crystal & space group & case & theory & result \\
\hline
GaAl3As3P & R3m & - & DFT-PBEsol & frequency of the lowest Γ-point optical mode (negative values denote imaginary frequencies) 84.52 cm^-1; mean κ$_{lat}$ (T = 300 K) 33.40 W/(m·K); phonon thermal conductivity κ$_{ph}$ in the plane normal to c at room temperature 31.96 W/(m·K); phonon thermal conductivity along the c-axis at room temperature 36.29 W/(m·K); Tr(κ$_L$)/3 at room temperature with zero isotopic mass variance 33.92 W/(m·K) \\
Ca$_2$ZrSnN$_4$ & No. 10 & at a pressure of 6 GPa & MACE-MPA-0 (machine-learned potential) & frequency of the lowest Γ-point optical mode (negative values denote imaginary frequencies) 108.4 cm^-1 \\
GeTiO$_4$ & No. 9 & under biaxial strain of +1% in the (100) plane & DFT-r2SCAN & frequency of the lowest Γ-point optical mode (negative values denote imaginary frequencies) 16.77 cm^-1 \\
Hf$_2$Ti$_2$O & No. 164 & - & DFT-r2SCAN & frequency of the lowest Γ-point optical mode (negative values denote imaginary frequencies) 75.48 cm^-1 \\
Cd$_5$SSe$_3$Te & No. 160 & at a pressure of 2 GPa & DFT-r2SCAN & frequency of the lowest Γ-point optical mode (negative values denote imaginary frequencies) 19.50 cm^-1 \\
Ca$_3$Al$_2$O$_6$ & No. 139 & - & MACE-MPA-0 (machine-learned potential) & frequency of the lowest Γ-point optical mode (negative values denote imaginary frequencies) 125.9 cm^-1 \\
Cd$_5$Se$_4$Te & No. 160 & - & SevenNet-0 (machine-learned potential) & frequency of the lowest Γ-point optical mode (negative values denote imaginary frequencies) 21.52 cm^-1 \\
α-VIr & - & -1.5% uniaxial deformation along [100], cell otherwise fixed & DFT-PBEsol & frequency of the lowest Γ-point optical mode (negative values denote imaginary frequencies) 124.7 cm^-1 \\
1T-TaSe$_2$ & - & +0.8% uniaxial strain parallel to [11$\bar{2}$0] & BEEF-vdW & frequency of the lowest Γ-point optical mode (negative values denote imaginary frequencies) 136.6 cm^-1 \\
CsBe4As3 & P4/mmm & - & DFT-r2SCAN & frequency of the lowest Γ-point optical mode (negative values denote imaginary frequencies) 63.38 cm^-1; mean κ$_{lat}$ (T = 300 K) 5.333 W/(m·K); phonon thermal conductivity κ$_{ph}$ in the plane normal to c at room temperature 6.988 W/(m·K); phonon thermal conductivity along the c-axis at room temperature 2.023 W/(m·K); Tr(κ$_L$)/3 at room temperature with zero isotopic mass variance 5.333 W/(m·K) \\
CdSnPAs & No. 24 & under biaxial strain of +1% in the (100) plane & DFT-r2SCAN & frequency of the lowest Γ-point optical mode (negative values denote imaginary frequencies) 52.37 cm^-1 \\
beta-TeO$_3$ & - & +1% uniaxial strain parallel to [0001] & DFT-r2SCAN & frequency of the lowest Γ-point optical mode (negative values denote imaginary frequencies) 224.4 cm^-1; mean high-frequency relative permittivity 4.580; n$_∞$ (orientational average) 2.140 \\